Simulation summary

ωB97M-V/SMD//B3LYP-D4 with no outer waters run on [MoO₃(OH)]⁻ anion in water, tetrahedral, spin multiplicity 1 finished: Wiberg bond order, Mo–oxo (minimum) = 1.48, Mo–O(oxo) Wiberg bond order (max.) = 1.50, Wiberg bond order of the Mo–hydroxide bond = 0.71